Calculated properties

Zn2SiO5 (space group Cm), Al substituting for Zn, 1 in 8 by DFT-r2SCAN -> cell spin magnetic moment 1 Bohr magnetons, largest atomic spin magnetic moment 0.504 Bohr magnetons
H6 K1 Ru1 Y1 (space group No. 216), Sr_K, 1 of 8 replaced by DFT (LDA) (remark: doubtful) -> cell spin magnetic moment 0.018 Bohr magnetons, largest atomic spin magnetic moment 0.001 Bohr magnetons
Ca2 Cd1 O3 (space group No. 164), N_O (next to 3 Ca and 3 Cd), 1 of 12 replaced by DFT-r2SCAN -> cell spin magnetic moment 0.999 Bohr magnetons
Na1 Rb1 S2 Zn1 (space group No. 15), Cu_Zn, 1 of 6 replaced by DFT-PBEsol -> cell spin magnetic moment 1 Bohr magnetons, largest atomic spin magnetic moment 0.345 Bohr magnetons